Simulation summary

At the r²SCAN level, neutral copper on the hafnium site in Hf<sub>3</sub>PtCu<sub>2</sub>Zn<sub>3</sub> in P31m, #157 (periodic cell with 27 atoms) shows an average outward displacement of the defect's nearest neighbors of -0.042 angstrom and a largest displacement of a host atom of 0.162 angstrom.

At the MACE-MPA-0 (machine-learned potential) level, Cd<sub>4</sub>MnS<sub>4</sub>Se in I-4, #82 shows an elastic tensor component C<sub>44</sub> of 21.48 GPa, a Hill-averaged Poisson ratio of 0.370, a longitudinal sound speed in the polycrystalline material of 3.885 km/s, an isotropic aggregate V<sub>S</sub> of 1.766 km/s and a θ<sub>D</sub> from elastic constants of 199.8 K.

At the optB86b-vdW level, Ti<sub>6</sub>Pt<sub>7</sub>Al<sub>16</sub> in Fm-3m, #225 (remark: doubtful: it includes the strain energy of another functional's geometry) shows an enthalpy of formation of -0.8 eV per atom.

According to PBEsol+DMFT, Si substituting for Ni in L12 PtNi3 in Pm-3m (1 in 24) has a maximum long-time d-shell magnetic moment in the paramagnetic phase of 0.342 μB and a max. d-shell μ<sub>inst</sub> of 1.057 μB.

At the PET-MAD-S 1.6 (machine-learned potential) level, Sn<sub>2</sub>Ge<sub>3</sub>STe<sub>4</sub> in Cm, #8 shows an average volume per atom of 30 A^3/atom.

At the PBEsol level, Ag<sub>6</sub>Cu<sub>3</sub>AlIn<sub>2</sub> in C2/m, #12 shows an average volume per atom of 16 A^3/atom.

According to MS-B86bl, a (100) slab of Nb<sub>5</sub>Fe in Cmmm, #65 (9.1 Å thin film) (remark: doubtful) has a work function Φ of 4.3 eV.

At the SevenNet-0 (machine-learned potential) level, InNbO4 in P2/c shows a Hill shear modulus of 51.55 GPa, a Young's modulus E in the Hill approximation of 139.0 GPa, a Hill-averaged Poisson ratio of 0.349, a longitudinal sound speed in the polycrystalline material of 6.104 km/s, an isotropic aggregate V<sub>S</sub> of 2.943 km/s and a θ<sub>D</sub> from elastic constants of 422.9 K.

At the PBEsol level, nitrogen at the sulfur position (next to 1 Cu and 3 In) in copper indium disulfide (CuInS<sub>2</sub>) in R3m, #160 (1-in-14 replacement) shows a substitutional energy of 1.2 eV.

At the PBEsol level, a (100) slab of CaAg<sub>2</sub>GeSi in I4mm, #107 (6.4 Å thin film) shows a mean nearest-neighbour distance of 2.579 angstrom, a slab thickness d between the centres of the outermost atoms of 4.860 angstrom and a minimum nearest-neighbour distance of 2.343 angstrom.

According to r2SCAN+SOC, nickel at the copper position in LaCuO<sub>3</sub> in R-3c, #167 (1-in-8 replacement) has a DOS within ~0.4 eV of E<sub>F</sub> of 0.231 states/eV per atom.

According to r²SCAN, sulfur at the nitrogen position in manganese mononitride (MnN) in I4/mmm, #139 (1-in-16 replacement) has a DOS within ~0.4 eV of E<sub>F</sub> of 0.302 states/eV per atom, a net spin magnetic moment per cell of 0.008 μB and a highest spin magnetic moment among all atomic sites of 3.578 μB.

According to r²SCAN, the (100) surface of MnCo5Ga2 in I4/mmm (6.0 Å film) has a DOS within ~0.2 eV of E<sub>F</sub> of 0.679 states/eV per atom, a spin polarization P close to the Fermi level of -36.79 % and a highest spin magnetic moment among all atomic sites of 3.721 μB.

At the r²SCAN level, a neutral W vacancy (8-fold site) in TaW2MoAs6 in Cm (30-atom cell) shows a DOS within ~0.4 eV of E<sub>F</sub> of 0.406 states/eV per atom.

At the PET-OMat-S (machine-learned potential) level, La substituting for Ba in BaMgAu2Al2 in P-3m1 (1 in 9) shows a substitutional energy of -0.2 eV.

At the r²SCAN level, arsenic at the sulfur position (3-fold site) in Ir<sub>3</sub>S<sub>8</sub> in R-3, #148 (1-in-24 replacement) shows a DOS within ~0.4 eV of E<sub>F</sub> of 0.207 states/eV per atom.

At the HISS level, a (100) slab of EuGa<sub>4</sub> in I4/mmm, #139 (6.5 Å thin film) shows a calculated E<sub>gap</sub> of 0.0 eV.

At the r²SCAN level, a (110) slab of CaMgGa<sub>2</sub> in Fm-3m, #225 (12.2 Å thin film) shows a work function Φ of 3.6 eV.

According to PET-OMAD-S (machine-learned potential), a (100) slab of ScRh<sub>2</sub>Si<sub>2</sub> in I4/mmm, #139 (5.9 Å thin film) has a surface energy per unit area of 2.1 J/m2.

At the LDA level, a (010) film of lead disulfide (PbS<sub>2</sub>) (approx. thickness 10 Å, Mn instead of the outermost Pb) shows a net spin moment of 1.1 μB per atom.

At the SG4 level, a (010) slab of Cs<sub>2</sub>LiSb in Cmcm, #63 (21.8 Å thin film) shows a valence band maximum below the vacuum level of 2.3 eV.

At the PET-OMat-S (machine-learned potential) level, CuNiAl<sub>4</sub>Ru<sub>4</sub> in P4/m, #83 shows an average volume per atom of 13 A^3/atom.

According to r2SCAN+D3(BJ), NbSeSI<sub>2</sub> in P-1, #2 has an enthalpy of formation of -0.9 eV per atom.

At the PBEsol level, lutetium at the scandium position in ScCo<sub>4</sub>Sb<sub>2</sub> in P4<sub>2</sub>/mnm, #136 (1-in-4 replacement) shows a substitutional energy of -0.1 eV.

According to r2SCAN+D3(BJ)-ATM, fcc palladium has a DOS within ~0.4 eV of E<sub>F</sub> of 1.736 states/eV per atom.

At the PET-OMAD-S (machine-learned potential) level, ordered W<sub>0.75</sub>Mo<sub>0.25</sub>C in P-6m2, #187 (remark: without LO-TO splitting) shows a highest phonon wavenumber at q = 0 (without LO–TO splitting) of 758 cm^-1.

According to r²SCAN, a (0001) slab of Au<sub>2</sub>Sb in P6<sub>3</sub>/mmc, #194 (8.6 Å thin film) has a DOS within ~0.2 eV of E<sub>F</sub> of 0.366 states/eV per atom.

At the PBEsol level, Ga substituting for Sn in SnGe5SeTe5 in P1 (1 in 4) (remark: doubtful) shows a substitutional energy of 0.2 eV.

According to PBEsol, a (110) slab of Mg<sub>4</sub>ZrZn<sub>5</sub> in P4/mmm, #123 (4.5 Å thin film) has a surface energy per unit area of 1.0 J/m2.

According to PET-OMat-S+D3(BJ) (machine-learned potential), ScGaAlInN<sub>4</sub> in Pm, #6 has an average volume per atom of 13 A^3/atom.

At the HSE06 level, a (010) slab of Ag<sub>2</sub>AlTe<sub>3</sub> in Cc, #9 (19.9 Å thin film) shows a calculated E<sub>gap</sub> of 0.0 eV.

According to HSE06, a neutral gallium vacancy defect (site 1 of 3) in Ca<sub>2</sub>Cu<sub>3</sub>ZnGa<sub>4</sub> in P-4m2, #115 (periodic cell with 30 atoms) has a DOS within ~0.4 eV of E<sub>F</sub> of 0.350 states/eV per atom.